With r²SCAN, we obtain for RuO2 (space group P4_2/mnm) (rutile-type, (110)[001] shear, all other stress components relaxed) (remark: run without spin, though a magnetic state lies lower at the highest stress; past the peak, where the crystal may have given way; past the first instability in r2SCAN) a volume strain εV under 29.3% applied shear strain of 0.7 %.

With r²SCAN, we obtain for SiC (space group F-43m) (uniaxial deformation normal to the (100) planes, Poisson effect suppressed) a volumetric strain at a tensile strain of 1.2% of 1.2 %, a volumetric strain at a tensile strain of 3% of 3.0 %, a volumetric strain at a tensile strain of 6% of 6.0 %, a volumetric strain at a tensile strain of 9% of 9.0 %, a volumetric strain at a tensile strain of 12% of 12.0 % and a volumetric strain at a tensile strain of 15% of 15.0 %.

Calculations on ZnO (space group P6_3mc) (wurtzite phase, sheared on the (0001) plane in the [1-100] direction under 8 GPa constant confining pressure, remaining stresses relaxed, stress and strain measured from the hydrostatically compressed state) with r²SCAN yield a volume strain εV under 21% applied shear strain of -2.4 %, a volume strain εV under 24.5% applied shear strain of -3.3 %, a volume strain εV under 28% applied shear strain of -4.3 %, a volume strain εV under 31.5% applied shear strain of -5.4 %, a volume strain εV under 33.2% applied shear strain of -6.0 % and a volume strain εV under 35% applied shear strain of -6.6 %.

With r²SCAN, we obtain for AlP (space group F-43m) (shear plane (111), shear direction [1-10], remaining stresses zero) a volume strain εV under 1.4% applied shear strain of 0.0 %, a volume strain εV under 3.5% applied shear strain of 0.0 %, a volume strain εV under 7% applied shear strain of -0.2 %, a volume strain εV under 10.5% applied shear strain of -0.4 %, a volume strain εV under 14% applied shear strain of -0.7 % and a volume strain εV under 17.5% applied shear strain of -1.1 %.